Calculated properties

Crystal, Symmetry, Case, Method, Remark, Result, observed
HfTi₃N₄, No. 166, -, r2SCAN meta-GGA, -, a 3.058 Å; unit-cell edge length c 29.81 Å, -
Ge₅HfN₈, No. 82, "In incorporated on the Ge sublattice (In_Ge) (site 2 of 2), substituted fraction x = 1/10", DFT (PBEsol), -, a 7.006 Å; unit-cell edge length c 6.992 Å; mean distance between the dopant and its 4 nearest neighbours 2.132 Å; per-atom volume change ΔV/V_0 2.671 %, -
Ca2BiNbO6, Amm2, "Sr substituting for Ca, 1 in 8", r2SCAN meta-GGA, -, a 7.461 Å; b 5.968 Å; unit-cell edge length c 9.475 Å; mean distance between the dopant and its 5 nearest neighbours 2.518 Å; per-atom volume change ΔV/V_0 0.402 %, -
kalsilite KAlSiO₄, No. 159, "Ge incorporated on the Si sublattice (Ge_Si), substituted fraction x = 1/6", r2SCAN meta-GGA, -, a 5.167 Å; unit-cell edge length c 8.817 Å; mean distance between the dopant and its 4 nearest neighbours 1.739 Å; per-atom volume change ΔV/V_0 1.107 %, -
AlBN₂, No. 160, -, r2SCAN meta-GGA, -, a 2.853 Å; unit-cell edge length c 13.97 Å, -
VCr₂O₆, No. 136, "Bi incorporated on the vanadium sublattice (Bi_V), substituted fraction x = 1/4", DFT (PBEsol), -, a 4.492 Å; unit-cell edge length c 8.755 Å; mean distance between the dopant and its 6 nearest neighbours 2.114 Å; per-atom volume change ΔV/V_0 3.875 %, -
NaS, No. 63, with +1.5% equibiaxial strain applied parallel to (11-20), DFT (PBEsol), -, a 4.417 Å; b 7.834 Å; unit-cell edge length c 10.19 Å, -
rock-salt BaS, Fm-3m, "N substituting for S, 6.25% N", DFT (PBE), -, a 6.392 Å; mean distance between the dopant and its 6 nearest neighbours 3.068 Å; per-atom volume change ΔV/V_0 -1.667 %, -
Ga₂AlSbAs₂, No. 44, -, DFT (PBEsol), -, a 4.131 Å; b 4.136 Å; unit-cell edge length c 17.47 Å; calculated density 4.873 g/cc; average distance from each atom to its closest neighbor 2.505 Å; min. internuclear distance 2.483 Å, -
HfTe2, P-3m1, -, PBE+D3(BJ), -, a 3.882 Å; unit-cell edge length c 6.559 Å; calculated density 8.411 g/cc; average distance from each atom to its closest neighbor 2.870 Å; mean interlayer distance 6.559 Å, "a = 3.951, c = 6.659 Å (CdI2 type)"
CoAgCu, No. 156, "Mn incorporated on the Co sublattice (Mn_Co), doped with 11.1% manganese", DFT (PBEsol), not the ground state, a 2.649 Å; unit-cell edge length c 6.471 Å; mean distance between the dopant and its 12 nearest neighbours 2.677 Å; per-atom volume change ΔV/V_0 1.022 %, -
LiCdSn, P63/mmc, "Zn substituting for Sn, 25% Zn", DFT (PBEsol), -, a 4.718 Å; mean distance between the dopant and its 3 nearest neighbours 2.724 Å; per-atom volume change ΔV/V_0 -3.850 %, -